Simulation summary

PtNi6 (space group R-3m) (spins ferromagnetic) was studied in GGA-PBE, where its density of states within about 0.4 eV of the Fermi level equals 1.534 states/eV per atom, its spin polarisation near the Fermi level equals -66.32 % and its largest spin moment on one atom equals 0.702 μB. Hf2Co12P7 (space group P-6) (spins alternating (0001) planes) was studied in LDA, where its density of states within about 0.4 eV of the Fermi level equals 0.786 states/eV per atom, its spin polarisation near the Fermi level equals -12.27 % and its largest spin moment on one atom equals 0.528 μB.